Simulation summary

With ωB97X-D3(BJ), we obtain for gaseous F2 (name: fluorine) a F-F distance of 1.380 Å.